DFT (r2SCAN) gives near-interfacial V_O defect containing 2 added F atoms, a-HfO2 on a-InGaZn4O7 (0.9 Å into the a-InGaZn4O7 from interface 2) (remark: one site in one model; not checked against measurements) a dissociation energy into 2 separate interstitial F atoms 6.1 Å into amorphous InGaZn4O7 (positive if bound), Fermi level at midgap in amorphous InGaZn4O7 of 3.90 eV and an E_bind (>0 if bound) with respect to 2 separate F_i at 6.1 Å inside a-InGaZn4O7, E_F at the a-InGaZn4O7 conduction-band minimum of 2.80 eV.